formula  case  theory  remark  ²⁷Al isotropic hyperfine coupling constant [MHz]  b(²⁷Al) = (A∥ − A_iso)/2 [MHz]
aluminium nitride  complex of a substitutional Ca impurity at the Al site and a substitutional Ca impurity at the Al site, charge 0, spin 1, about C1 symmetry, nucleus: Al with 4 N at 1.85 to 1.95 Å, 4.93 Å from the atom with the most spin  r²SCAN on HSE06 geometries  the isotropic part lacks core polarization  -9.85  0.34